Crystal	Space group	Case	Functional	Result
Ni2CuAl	P3m1	on the lattice of Ni2CuSn	DFT (r2SCAN)	computed band-gap energy 0.00 eV
tetragonal Ba2FeTeO6	No. 139	-	DFT-PBEsol	volume 13.6 Å^3/atom
Ge2SeTe	Cm	+1% biaxial strain in the (010) plane	DFT (r2SCAN)	directionally averaged hole effective mass (harmonic mean) 0.242 mₑ; ΔE vs. the undeformed cell 0.879 meV per atom; mean in-plane stress (negative in compression) 0.659 GPa
tetragonal TlCuMnN2	No. 115	-	DFT-PBEsol	E_form 0.28 eV atom⁻¹